Computed values

Q: What does WC give for trigonal CdAs$_2$O$_6$ (No. 162)?
A: The electron effective mass is 0.24 electron masses.

Q: What does PW91 give for monoclinic Zn$_5$Mg$_3$O$_8$ (No. 6) (ε_[001] = +1%, uniaxial)?
A: The electron effective mass is 0.24 electron masses.

Q: What does rev-vdW-DF2 give for orthorhombic Pb$_3$SO$_6$ (No. 63)?
A: The electron effective mass is 0.83 electron masses.

Q: What does GGA-PBEsol give for hexagonal Ge$_3$Si$_3$N$_8$ (No. 174) (-2% (0001) biaxial strain)?
A: The electron effective mass is 0.39 electron masses.

Q: What does GGA-PBE give for tetragonal Sc$_2$YLuO$_6$ (No. 123)?
A: The electron effective mass is 0.54 electron masses.

Task: estimate the GGA-PBE result for cubic AlCs$_3$F$_6$ (ε_[111] = -1%, uniaxial).
Answer: electron effective mass 0.44 electron masses

Q: What does GGA-PBE give for a sheet of W2Se3Te (+2.25% uniaxial strain in its plane, at right angles to a shortest lattice vector, other dimensions held) (remark: doubtful: the k-points may have missed a band edge, or a crossing of bands)?
A: The electron effective mass is 0.35 electron masses.

Q: What does GGA-PBE give for tetragonal Ti$_2$La$_3$N$_3$O$_4$ (No. 119) (ε_[001] = -1.5%, uniaxial)?
A: The electron effective mass is 0.42 electron masses.